{"formula": "titanium carbide", "sg": "Fm-3m", "case": "vacancy-mediated migration of Fe, on the C sublattice, in a pair with one C vacancy", "xc": "r2SCAN", "Bader charge on Fe at the saddle point [e]": -0.29, "transition-state iron magnetic moment [Bohr magnetons]": 1.33, "relaxation volume ΔV_rel at the transition state [Å3]": 15.3, "minimum Fe-C distance at the transition state [angstrom]": 1.85, "minimum Fe-Ti distance at the transition state [angstrom]": 2.11}
{"formula": "TiAlN2", "sg": "I41/amd", "case": "Fe migration by the interstitial mechanism, an ordered alloy", "xc": "r2SCAN", "Bader charge on Fe in the most stable configuration [e]": -0.31, "local magnetic moment on Fe in the most stable configuration [Bohr magnetons]": 1.06, "defect relaxation volume in the ground state [Å3]": 18.7, "d_min(Fe-N) in the lowest-energy configuration [angstrom]": 1.83, "d_min(Fe-Al) in the lowest-energy configuration [angstrom]": 2.10, "d_min(Fe-Ti) in the lowest-energy configuration [angstrom]": 2.25}
{"formula": "OsAl", "sg": "Pm-3m", "case": "Fe on Al's site", "xc": "r2SCAN", "Bader charge on Fe [e]": 0.62, "magnetic moment on the Fe atom [Bohr magnetons]": 2.58, "trace of the relaxation volume tensor [Å3]": -1.3, "shortest Fe-Os interatomic distance [angstrom]": 2.56, "shortest Fe-Al interatomic distance [angstrom]": 3.01}
{"formula": "osmium", "sg": "P6_3/mmc", "case": "vacancy-mediated migration of Fe, on the Os sublattice, in a pair with one Os vacancy", "xc": "r2SCAN", "Bader charge on Fe in the most stable configuration [e]": 0.59, "local magnetic moment on Fe in the most stable configuration [Bohr magnetons]": 2.67, "defect relaxation volume in the ground state [Å3]": -5.6, "d_min(Fe-Os) in the lowest-energy configuration [angstrom]": 2.64}